Calculated properties

BN (F-43m), O on N's site next to interstitial H, in its lowest form at each charge by hybrid DFT (HSE06) (remark: not checked against measurements) → minimum principal component of the elastic dipole tensor for q = 0 (positive = expansive) 8.1 eV, intermediate eigenvalue of the elastic dipole tensor in charge state 0 (positive for lattice expansion) 8.1 eV, maximum eigenvalue of the elastic dipole tensor Pij for q = 0 (positive = expansive) 18.6 eV
reaction Ta(N(CH3)2)N* → Ta(N(CH3)2)* + N* on N-terminated ε-TaN(10-11) by RPBE//rev-vdW-DF2 (remark: the saddle has no imaginary mode on a rigid slab) → energy barrier for the surface reaction from the adsorbed initial state 1.70 eV
SiMe3(OH) adsorbed on α-quartz SiO2(0001) with 9.7 geminal silanols per nm², molecular adsorbate, areal density 0.70 nm⁻² by r2SCAN+rVV10 (remark: this method missed its lab check) → E_ads (negative for stable adsorption) -0.76 eV
hydroxylated α-Al₂O₃(0001) slab bearing 15.3 bridging OH per square nanometer of surface, gain peak (mostly the bend of OH bonded to two Al and Hf; the lower in wavenumber of 2 such) in the infrared difference spectrum (after less before, reacting groups only, field normal to the surface, 20 cm-1 line width) of the step O-H* + HfI4 → O-HfI3* + HI, A_cell = 1.4 nm² by r2SCAN+rVV10 (remark: not checked against measurements; the product may have lower forms) → IR band strength gained per cell, quoted for a single line with the same peak height 71 km/mol
substitutional hydrogen on an oxygen site (H_O) in amorphous InGaZnO₄, averaged over sites by DD-PBE0 (remark: a learned potential made the glass; not checked against measurements) → energy change per H on filling the vacancy from H₂ gas (negative if energy is released), charge state 0 when empty and +1 when filled, EF = EC -0.14 eV, energy change per H on filling the vacancy from H₂ gas (negative if energy is released), charge state +2 when empty and +1 when filled, EF = EC -0.91 eV
the reaction Al(CH3)Cl2* → Al(CH3)Cl* + Cl* on Ni(111) by harmonic transition-state theory on optB88-vdW//rev-vdW-DF2 (remark: the same calculation in rev-vdW-DF2 missed its lab check on barriers; a bond is so stretched that an adsorbate may be little more than its pieces) → log10 of the rate constant of the forward reaction in s⁻¹ at 200 °C 12.4, log10 of the rate constant of the forward reaction in s⁻¹ at 300 °C 12.5, log10 of the rate constant of the forward reaction in s⁻¹ at 400 °C 12.5
(001) surface of anatase (I41/amd) TiO2, with water at a chemical potential of -1.5 eV from a free molecule's energy at 0 K, lowest termination found by r2SCAN+rVV10 (remark: not checked against measurements) → surface energy 1.36 J/m², water coverage 0 H2O per nm²
amorphous HfO2 with 6.7 OH per nm², reaction O-H* + Hf(MeCp)2Me2 → O-Hf(MeCp)Me2* + MeCpH (Hf(MeCp)2Me2 = dimethylbis(methylcyclopentadienyl)hafnium) at a full inhibitor layer of acetic acid (bound by AcOH + OH* → C2H3O2* + H2O; 6.7 per nm²), less one molecule per cell,, 1.19 nm² cell, gas at 10 Pa by transition-state theory on ωB97M-V//r2SCAN+rVV10 (remark: not checked against measurements; a higher saddle may lie on the way; a surface atom is drawn up, over an unknown barrier; from a constrained structure, not a true saddle; one patch of a glass that a learned potential made; the true top may be higher; with estimated vibrations) → log10 of the site-normalised net rate (s⁻¹) at 150 °C, parallel reactions not considered -21.0, log10 of the site-normalised net rate (s⁻¹) at 250 °C, parallel reactions not considered -17.5, log10 of the site-normalised net rate (s⁻¹) at 350 °C, parallel reactions not considered -15.1
single Mo adatom on Ta-substituted Co(0001) (Ta in 1/4 of the top layer) by transition-state theory on r2SCAN+rVV10 with RPBE's prefactor (remark: not checked against measurements; the added element's arrangement is assumed) → Γ_hop per path in the easiest direction at 25 °C 0.00077 s⁻¹, Γ_hop per path in the easiest direction at 100 °C 1.2 s⁻¹, Γ_hop per path in the easiest direction at 250 °C 5500 s⁻¹, Γ_hop per path in the easiest direction at 400 °C 580000 s⁻¹
2H-WSe₂ (P6₃/mmc), W-site Be by G0W0@r2SCAN + r2SCAN+rVV10 relaxation energies (remark: a lower state may be missing; a doubtful quasiparticle; not converged with the cell's size; not checked against measurements) → E(-/2-) - E_VBM 1.04 eV
polar orthorhombic (Pca21) ZrO2, (001) film at +3% biaxial strain, single domain, axis 1 the long one and 3 along the polarization as counted from fluorite by r2SCAN+rVV10 (remark: not checked against measurements) → elastic constant C44 79 GPa, elastic constant C55 54 GPa, elastic constant C66 86 GPa
the reaction Al(CH3)3* → Al(CH3)2* + CH3* on Mo(110) precovered with 7.1 F per nm², 1.12 nm² cell by harmonic transition-state theory on RPBE//rev-vdW-DF2 (remark: the layer rearranges into a higher form than its reference, and a lower one may exist; no saddle, as the path falls straight to the products; may be too fast, as any rise to the separated fragments isn't counted; the reactant is unbound in this method, so this means little) → log10 of the rate constant of the forward reaction in s⁻¹ at 200 °C 12.5, log10 of the rate constant of the forward reaction in s⁻¹ at 300 °C 12.7, log10 of the rate constant of the forward reaction in s⁻¹ at 400 °C 12.8